Calculated properties

[PET-OMat-S (machine-learned potential)] ordered W0.5Mo0.5Te2, nanosheet, uniaxially strained in-plane by +1.5%, normal to a shortest lattice vector: energy relative to the unstrained cell = 1.806 meV/atom, uniaxial stress, positive in tension = 1.085 N/m
[MACE-MPA-0 (machine-learned potential)] ZnMnSeS (space group P3m1), +1.6% isotropic strain within the (0001) plane: energy relative to the unstrained cell = 2.811 meV/atom, mean in-plane stress, positive in tension = 1.207 GPa
[DFT-PBE] sphalerite ZnSe, -3% isotropic strain within the (001) plane: energy relative to the unstrained cell = 10.65 meV/atom, mean in-plane stress, positive in tension = -2.429 GPa
[DFT-PBEsol] ordered BaZr0.5Ti0.5O3 (space group Fm-3m), (001) biaxial strain, ε_∥ = +1.5%, ε_⊥ = 0: energy relative to the unstrained cell = 7.051 meV/atom, mean in-plane stress, positive in tension = 5.712 GPa
[DFT-PBE] HfO2 (space group P42/nmc), -1.5% biaxial strain in the (001) plane, other dimensions held: energy relative to the unstrained cell = 10.13 meV/atom, mean in-plane stress, positive in tension = -9.552 GPa
[EAM (force field)] W3Mo4 (space group Fmmm), -1.6% isotropic strain within the (001) plane: energy relative to the unstrained cell = 13.30 meV/atom, mean in-plane stress, positive in tension = -8.700 GPa
[PET-MAD-S 1.6 (machine-learned potential)] ordered Si0.5Ge0.5 (space group Imm2), uniaxial strain ε = +0.8% along [100]: energy relative to the unstrained cell = 0.529 meV/atom, uniaxial stress, positive in tension = 0.979 GPa
[DFT-PBE] ordered ZrGe0.5Si0.5O4 (space group I-4), (110) biaxial strain, ε_∥ = +3%, ε_⊥ = 0: energy relative to the unstrained cell = 23.95 meV/atom, mean in-plane stress, positive in tension = 11.78 GPa
[non-SCC DFTB (tight binding)] SiO2 (space group P6422), -1.5% uniaxial strain along [1-100]: energy relative to the unstrained cell = 1.113 meV/atom, uniaxial stress, positive in tension = -1.804 GPa
[SevenNet-0 (machine-learned potential)] ordered Ge1.5Si1.5N4 (space group R-3m), +0.5% isotropic strain within the (0001) plane: energy relative to the unstrained cell = 0.959 meV/atom, mean in-plane stress, positive in tension = 3.252 GPa
[MACE-MPA-0 (machine-learned potential)] ordered Sn0.625Ge0.375 (space group P-43m), +2.4% isotropic strain within the (001) plane: energy relative to the unstrained cell = 4.372 meV/atom, mean in-plane stress, positive in tension = 0.946 GPa
[DFT-PBEsol] Sr5Si3 (space group I4/mcm), +1% biaxial strain in the (001) plane: energy relative to the unstrained cell = 1.093 meV/atom, mean in-plane stress, positive in tension = 0.641 GPa
[PET-OMat-S (machine-learned potential)] YAgGe (space group P-62m), uniaxial strain ε = -2% along [11-20]: energy relative to the unstrained cell = 2.750 meV/atom, uniaxial stress, positive in tension = -2.133 GPa
[DFT-PBEsol] Cd3Se2Te (space group P3m1), shear strain of +3.6% between the [1-100] and [11-20] directions: energy relative to the unstrained cell = 1.985 meV/atom, shear stress = 0.597 GPa
[PET-OMat-S (machine-learned potential)] RuCoNi2Si8 (space group Cmmm), +2.25% isotropic strain within the (001) plane: energy relative to the unstrained cell = 7.437 meV/atom, mean in-plane stress, positive in tension = 3.636 GPa
[DFT-PBE] Fe2Pt2Co3 (space group I4/mmm), +3% isotropic strain within the (100) plane (remark: doubtful): energy relative to the unstrained cell = 24.44 meV/atom
[PET-OMat-S (machine-learned potential)] Nb2Ti3N5 (space group I4/mmm), uniaxial strain ε = +1% along [100]: energy relative to the unstrained cell = 1.012 meV/atom, uniaxial stress, positive in tension = 3.127 GPa
[DFT-PBE] cubic SrTiO3 (space group Pm-3m), uniaxial strain ε = +1.5% along [111] (remark: doubtful: it includes the strain energy of another functional's geometry): energy relative to the unstrained cell = -4.139 meV/atom
[SevenNet-l3i5 (machine-learned potential)] GaAlP2 (space group Cm), -1.2% uniaxial strain along [010]: energy relative to the unstrained cell = 1.056 meV/atom, uniaxial stress, positive in tension = -1.346 GPa
[BLYP] ordered Zr0.5Ti0.5O2 (space group P2/c), +1% isotropic strain within the (010) plane (remark: doubtful: it includes the strain energy of another functional's geometry): energy relative to the unstrained cell = -4.648 meV/atom
[SevenNet-0 (machine-learned potential)] maslovite (PtBiTe), (001) biaxial strain, ε_∥ = +1%, ε_⊥ = 0: energy relative to the unstrained cell = 2.723 meV/atom, mean in-plane stress, positive in tension = 1.662 GPa
[DFT-PBEsol] CdHgAsI (space group R3m), (11-20) biaxial strain, ε_∥ = +2.25%, ε_⊥ = 0: energy relative to the unstrained cell = 6.327 meV/atom, mean in-plane stress, positive in tension = 1.272 GPa
[DFT-PBEsol] PbCdTe2 (space group C2/m), -0.5% biaxial strain in the (001) plane: energy relative to the unstrained cell = 0.408 meV/atom, mean in-plane stress, positive in tension = -0.384 GPa
[DFT-PBEsol] LaYO3 (space group P3m1), uniaxial strain ε = +0.75% along [0001]: energy relative to the unstrained cell = 0.221 meV/atom, uniaxial stress, positive in tension = 0.812 GPa
[DFT (LDA)] zinc-blende ZnS (space group F-43m), -0.5% isotropic strain within the (111) plane: energy relative to the unstrained cell = 0.469 meV/atom, mean in-plane stress, positive in tension = -0.803 GPa
[PET-OMAD-S (machine-learned potential)] Cd2SeTe (space group P3m1), -3% uniaxial strain along [1-100], other dimensions held: energy relative to the unstrained cell = 5.601 meV/atom, uniaxial stress, positive in tension = -1.948 GPa
[EAM (force field)] L12 TaCo3, +3% isotropic strain within the (111) plane: energy relative to the unstrained cell = 25.72 meV/atom, mean in-plane stress, positive in tension = 10.52 GPa
[MEAM (force field)] D022 VPd3 (space group I4/mmm), +1.2% biaxial strain in the (001) plane: energy relative to the unstrained cell = 1.531 meV/atom, mean in-plane stress, positive in tension = 1.452 GPa
[PET-OMAD-S (machine-learned potential)] Zr4O7Te (space group Pmm2), uniaxial strain ε = +2.4% along [010]: energy relative to the unstrained cell = 3.838 meV/atom, uniaxial stress, positive in tension = 3.619 GPa
[GFN1-xTB (tight binding)] zinc-blende AlP (space group F-43m), +0.75% shear strain between [110] and [001]: energy relative to the unstrained cell = 0.182 meV/atom, shear stress = 0.361 GPa
[optB88-vdW] La2Cl3I3 (space group Amm2), +0.75% uniaxial strain along [100]: energy relative to the unstrained cell = 0.238 meV/atom, uniaxial stress, positive in tension = 0.312 GPa
[rigid-ion Morse (force field)] Ba2TiSnO6 (space group P4/mmm), -1.2% uniaxial strain along [001]: energy relative to the unstrained cell = 1.107 meV/atom, uniaxial stress, positive in tension = -2.230 GPa